Computed values

At the PET-MAD-S 1.6 (machine-learned potential) level, BaMg2Au2 (I4/mmm) shows a shear modulus (Hill average) of 18.05 GPa, a Young's modulus (Hill average) of 48.21 GPa, an elastic constant C11 of 67.37 GPa, an elastic constant C12 of 38.01 GPa, an elastic constant C13 of 41.10 GPa and an elastic constant C33 of 63.76 GPa.

According to PET-MAD-S 1.6 (machine-learned potential), Nb<sub>2</sub>Ta (Cmcm, orthorhombic) has a shear modulus (Hill average) of 20.28 GPa, a Young's modulus (Hill average) of 57.43 GPa, a Poisson's ratio (Hill average) of 0.416, a longitudinal speed of sound in a polycrystal of 3.558 km/s, a transverse speed of sound in a polycrystal of 1.349 km/s and an elastic Debye temperature of 173.2 K.

According to PBEsol, Ag<sub>2</sub>GeSe<sub>2</sub>Te (Cmc2<sub>1</sub>, orthorhombic) has a shear modulus (Hill average) of 14.57 GPa, a Young's modulus (Hill average) of 40.00 GPa, a Poisson's ratio (Hill average) of 0.372, a longitudinal speed of sound in a polycrystal of 3.470 km/s, a transverse speed of sound in a polycrystal of 1.565 km/s and an elastic Debye temperature of 175.8 K.

According to PET-OMAD-S+D3(BJ) (machine-learned potential), BiSb<sub>3</sub>Se<sub>6</sub> (Pm, monoclinic) has a shear modulus (Hill average) of 23.86 GPa, a Young's modulus (Hill average) of 61.53 GPa and a Poisson's ratio (Hill average) of 0.290.

According to PET-OMat-S (machine-learned potential), MoSiB<sub>4</sub> (Immm, orthorhombic) has a shear modulus (Hill average) of 173.1 GPa, a Young's modulus (Hill average) of 415.5 GPa, a Poisson's ratio (Hill average) of 0.200, a longitudinal speed of sound in a polycrystal of 9.314 km/s, a transverse speed of sound in a polycrystal of 5.703 km/s and an elastic Debye temperature of 911.5 K.

At the PET-OMAD-S (machine-learned potential) level, InSc<sub>2</sub>N<sub>3</sub> (Immm, orthorhombic) shows a shear modulus (Hill average) of 118.7 GPa, a Young's modulus (Hill average) of 294.5 GPa, a Poisson's ratio (Hill average) of 0.241, a longitudinal speed of sound in a polycrystal of 7.689 km/s, a transverse speed of sound in a polycrystal of 4.493 km/s and an elastic Debye temperature of 655.0 K.

According to MACE-MPA-0 (machine-learned potential), Ba2RuZnO6 (Fm-3m) (remark: not the ground state) has a shear modulus (Hill average) of 48.26 GPa, a Young's modulus (Hill average) of 127.4 GPa, a Poisson's ratio (Hill average) of 0.320, a longitudinal speed of sound in a polycrystal of 5.303 km/s, a transverse speed of sound in a polycrystal of 2.728 km/s and an elastic Debye temperature of 379.6 K.

According to PET-OMat-S (machine-learned potential), BeKSb (P6<sub>3</sub>/mmc, hexagonal) has a shear modulus (Hill average) of 23.04 GPa, a Young's modulus (Hill average) of 55.80 GPa, an elastic constant C11 of 99.82 GPa, an elastic constant C12 of 26.19 GPa, an elastic constant C13 of 6.54 GPa and an elastic constant C33 of 42.85 GPa.

According to PBEsol, MgCd<sub>2</sub>S<sub>2</sub>Te (P3m1, trigonal) has a shear modulus (Hill average) of 15.57 GPa, a Young's modulus (Hill average) of 42.35 GPa, an elastic constant C11 of 77.45 GPa, an elastic constant C12 of 39.25 GPa, an elastic constant C13 of 34.51 GPa and an elastic constant C33 of 82.53 GPa.

At the PET-OMat-S (machine-learned potential) level, Ga<sub>3</sub>RuCa<sub>2</sub> (R-3m, rhombohedral) shows a shear modulus (Hill average) of 38.52 GPa, a Young's modulus (Hill average) of 97.90 GPa, an elastic constant C11 of 111.3 GPa, an elastic constant C12 of 41.64 GPa, an elastic constant C13 of 49.84 GPa and an elastic constant C33 of 141.5 GPa.

At the r2SCAN level, Bi<sub>2</sub>K<sub>2</sub>O<sub>5</sub> (P1, triclinic) shows a shear modulus (Hill average) of 15.12 GPa, a Young's modulus (Hill average) of 38.20 GPa, a highest zone-centre vibration of the computed cell of 628.8 cm⁻¹, a Poisson's ratio (Hill average) of 0.264, a longitudinal speed of sound in a polycrystal of 2.941 km/s and a transverse speed of sound in a polycrystal of 1.667 km/s.

At the PET-MAD-S 1.6 (machine-learned potential) level, Mo<sub>3</sub>NbTi<sub>4</sub>C<sub>4</sub> (R3m, rhombohedral) (remark: doubtful: the cell is unstable against strain in DFT) shows a shear modulus (Hill average) of 81.95 GPa, a Young's modulus (Hill average) of 215.9 GPa, an elastic constant C11 of 319.9 GPa, an elastic constant C12 of 143.7 GPa, an elastic constant C13 of 122.7 GPa and an elastic constant C33 of 352.1 GPa.

According to PET-OMat-S (machine-learned potential), In3Ga2AlSb6 (P-4m2) has a shear modulus (Hill average) of 21.46 GPa, a Young's modulus (Hill average) of 54.63 GPa, an elastic constant C11 of 72.92 GPa, an elastic constant C12 of 17.46 GPa, an elastic constant C13 of 30.63 GPa and an elastic constant C33 of 57.77 GPa.

At the PBEsol level, In<sub>2</sub>CuLiTe<sub>2</sub>Se<sub>2</sub> (Fmm2, orthorhombic) shows a shear modulus (Hill average) of 16.49 GPa, a Young's modulus (Hill average) of 43.63 GPa, a highest zone-centre vibration of the computed cell of 356.4 cm⁻¹, an energy of mixing from LiCuIn2Te4 and LiCuIn2Se4 in the I-42m structure of 13.64 meV/atom, a Poisson's ratio (Hill average) of 0.323 and a longitudinal speed of sound in a polycrystal of 3.431 km/s.

According to PET-OMAD-S (machine-learned potential), SnCuMgLi (F-43m, cubic) has a shear modulus (Hill average) of 24.22 GPa, a Young's modulus (Hill average) of 64.21 GPa, an elastic constant C11 of 72.97 GPa, an elastic constant C12 of 55.62 GPa, an elastic constant C44 of 46.69 GPa and a Poisson's ratio (Hill average) of 0.326.

At the MACE-MPA-0 (machine-learned potential) level, Zr<sub>2</sub>HfSc<sub>9</sub> (Immm, orthorhombic) shows a shear modulus (Hill average) of 36.24 GPa, a Young's modulus (Hill average) of 89.20 GPa, a highest zone-centre vibration of the computed cell of 195.4 cm⁻¹, an energy of mixing from Sc3Zr and Sc3Hf in the I4/mmm structure of 0.435 meV/atom, a Poisson's ratio (Hill average) of 0.231 and a longitudinal speed of sound in a polycrystal of 4.807 km/s.